Computed values

Crystal, Symmetry, System, Functional, Volume [Å3/atom]
Ca1 O9 Pb2 Zr3, No. 38, uniaxial strain ε = -2% along [010], GGA-PBEsol, 14